Calculations on the adsorbed product of the step O-H* + O-GaMe2* → (O)2GaMe* + CH4 (earlier: GaMe3 binds at O-H and loses Me as CH4) on amorphous InGaZnO4 with 6.9 OH groups/nm² (coverage = 0.86/nm2) with r2SCAN on r2SCAN+rVV10 geometries (remark: one small patch, and a learned potential made the glass; the surface is metastable, as it has a lower form; the product may have lower forms) yield a shift of the vacuum level by the adsorbate (relative to the adsorbate-free surface) of 0.37 eV.
Calculations on an O atom (bonded to 4 In at 2.08 to 2.37 Å) in a-In-Ga-O (cation ratio In:Ga = 2:1) (quenched, defect-free, sample ID 4) with LAK on r2SCAN geometries (remark: such values missed their lab check; a learned potential made the glass) yield a quadrupole coupling C_Q of ¹⁷O of 2.07 MHz.
Calculations on the reaction Cu(dmap)2* + H* → Cu(dmap)* + Hdmap* on Al/Cu-terminated θ-CuAl2(101) (Hdmap: 1-dimethylamino-2-propanol, dmap: 1-dimethylamino-2-propoxide) with harmonic transition-state theory on optB88-vdW//rev-vdW-DF2 (remark: the same calculation in rev-vdW-DF2 missed its lab check on barriers; a bond is so stretched that an adsorbate may be little more than its pieces; the barrier may be far too high, as the path may not begin at the reactant's lowest pose; only an estimate, as no saddle converged) yield a log10 of the forward rate constant in s⁻¹ (200 °C, per site at unit coverages) of 4.7, a log10 of the forward rate constant in s⁻¹ (300 °C, per site at unit coverages) of 6.2 and a log10 of the forward rate constant in s⁻¹ (400 °C, per site at unit coverages) of 7.2.
Calculations on the band of the O-C stretch of CH3 bonded to O (mixed with the Si-O stretch of O bonded to C and Si; 3 modes per cell) at the reacting site after the step O-H* + Si(nPr)(OMe)3 → O-Si(OMe)3* + C3H8 on SiO2(101) (α-cristobalite, 4.9 single silanols/nm²) (lateral cell size 1.6 nm²) with r2SCAN+rVV10 (remark: such values missed their lab check in r2SCAN+rVV10; the product may have lower forms) yield a harmonic wavenumber (intensity-weighted mean) of 1096 cm-1 and a harmonic wavenumber with D in place of H of 1109 cm-1.